Simulation summary

Within PBEsol+D3(BJ)-ATM, Sr2GeO4 (I4/mmm, no. 139) is found to have a static dielectric constant of 15.8.
Cd3SnS4 (I-42m, no. 121) was studied in PBEsol, where its static dielectric constant equals 12.8.
KAlO2 (P6_3/mmc, no. 194) was studied in r2SCAN, where its static dielectric constant equals 9.0.
Na2ScSbTe4 (P2/m, no. 10) was studied in PBEsol (remark: doubtful), where its static dielectric constant equals 27.6.
Within PBEsol, LaSc5O9 (Cm, no. 8) (uniaxially strained by -1.6% along [010]) is found to have a static dielectric constant of 23.1.
Within PBEsol, K2Na2SSe (P4mm, no. 99) is found to have a static dielectric constant of 9.1.
CsAgMgTe2 (I-4m2, no. 119) was studied in PBEsol, where its static dielectric constant equals 10.7.
BaBSe3 (P1, no. 1) (using the BaBS3 cell parameters) was studied in PBEsol (remark: doubtful), where its static dielectric constant equals 10.7.
Sr2LuSbO6 (C2/m, no. 12) (using the Sr2LuBiO6 cell parameters) was studied in r2SCAN, where its static dielectric constant equals 25.3. Experiment gives unstrained Sr2LuSbO6 (cubic) a static permittivity of 11.3 (at 1 MHz).
Within PBEsol+D3(BJ), MgO2 (Pa-3) (-1% biaxial strain in the (001) plane) is found to have a static dielectric constant of 6.3.
Within r2SCAN, Ge3N4 (P31c, no. 159) (uniaxially strained by -2.4% along [11-20]) is found to have a static dielectric constant of 9.2. Experiment gives Ge3N4 (phase not stated) a static permittivity of 6.5 (film).
Sr2V2O7 (C2/m, no. 12) was studied in PBEsol, where its static dielectric constant equals 8.9.
BaFBr (Pnma, no. 62) was studied in r2SCAN, where its static dielectric constant equals 6.2.
Within r2SCAN, NaKAuP (Ama2, no. 40) (remark: doubtful) is found to have a static dielectric constant of 18.5.
Within PBEsol, SnHfO3 (R3m) is found to have a static dielectric constant of 24.7.
Within PBEsol, CaBi2TiO6 (R3, no. 146) is found to have a static dielectric constant of 34.4.
Cs2TlVSe4 (I-42m) (at 2 GPa) was studied in PBEsol, where its static dielectric constant equals 12.2.
Within r²SCAN+D4, LiZn2GaS4 (I-42m, no. 121) is found to have a static dielectric constant of 7.9.
Within r²SCAN+D3(BJ), CaSc2SnO6 (R3, no. 146) is found to have a static dielectric constant of 14.2.
Y2InTaO7 (Ama2, no. 40) was studied in r2SCAN, where its static dielectric constant equals 35.9.
Within PBEsol, InGa3Al2P6 (P3m1, no. 156) (remark: doubtful) is found to have a static dielectric constant of 11.9.
InSe (Pnnm, no. 58) was studied in PBEsol (remark: doubtful: it relaxed to a cell whose proportions differ from the given one's by over 8%), where its static dielectric constant equals 24.7. Measurements on InSe (phase not stated) find a static permittivity of 10.6.
Within r²SCAN+D3(BJ), K2Li2SeTe (P4mm) (+2.4% uniaxial strain along [110], other dimensions held) is found to have a static dielectric constant of 8.2.
Within r2SCAN, Cu4ZrS4 (I-42m, no. 121) is found to have a static dielectric constant of 9.7.